Computed values

Ba2Sc2Bi2As [I4/mmm] | r2SCAN+rVV10 | ωp: 1.95 eV | RMS Fermi velocity: 2.24 ×10⁵ m/s | ρλ: 35.2 ×10⁻¹⁶ Ω m² | ωp,min: 1.24 eV | maximum plasma frequency: 2.22 eV | ρλ along the most favorable axis: 28.8 ×10⁻¹⁶ Ω m²
monoclinic C3HAg2N3O3 [C2/c, no. 15] | r2SCAN+rVV10 | average volume per atom: 10.9 Å³/atom
tetragonal Ti12CuZn3 [P4/mmm, no. 123] | r2SCAN meta-GGA | Curie–Weiss temperature: 58 K
rhombohedral Sr3Pt8In [R3m, no. 160] | r2SCAN meta-GGA | ε2 at 3 eV excluding the intraband (Drude) term: 14 | ε2 at 5 eV excluding the intraband (Drude) term: 6.1
orthorhombic TaV4Ga3 [Immm, no. 71] | r2SCAN meta-GGA | density of states at the Fermi level: 0.54 per eV per atom
monoclinic HgIn4Te2Se [P2/m, no. 10] | r2SCAN+rVV10 | G: 15.3 GPa | Young's modulus E: 41.2 GPa | Poisson's ratio (μ): 0.35 | crystallographic density Dx: 7.46 g cm⁻³ | bulk modulus (K): 45.4 GPa | universal anisotropy index A^U: 1.8
orthorhombic ZrTiTe [Pnma, no. 62] | r2SCAN meta-GGA | occupation n_5p per Te atom: 4.2 | tellurium 5p band centre (filled states only, Fermi level at zero): -5.40 eV
trigonal Ba3Pd6Sb2As [P-3m1, no. 164], antimony-121 Mössbauer spectra | r2SCAN+rVV10 | Sb isomer shift relative to InSb: 0.77 mm/s | nuclear quadrupole coupling constant of antimony: 5.28 mm/s | Vzz(Sb): -12.0 ×10²¹ V/m² | Sb-site field-gradient asymmetry parameter: 0.00
tetragonal Mg3NbIr4 [P4/mmm, no. 123] | r2SCAN meta-GGA | D(EF) with spin-orbit interaction: 0.22 per eV per atom | cohesive energy with SOC: 5.18 eV atom⁻¹
AuSe2Br6 [P-1] | r2SCAN+rVV10 | average volume per atom: 30.7 Å³/atom
monoclinic RhAu2Sn4 [C2/m, no. 12] | r2SCAN meta-GGA | optical dielectric constant (real part, 633 nm): -4.3 | imaginary part of the dielectric function at 633 nm: 24
hexagonal Ti6GaSb2 [P-62m, no. 189] | r2SCAN meta-GGA | average Bader charge of Ti: 0.99 e | average Bader charge of Ga: -2.15 e | average Bader charge of Sb: -1.89 e